According to vdW-DF-cx, ZrMoTiTe₆ (space group No. 146) (remark: doubtful: it includes the strain energy of another functional's geometry) has an excess enthalpy over a mechanical mixture of R3̄ Mo₂TiTe₆ and R3̄ Zr₂TiTe₆ of 34.28 meV/atom.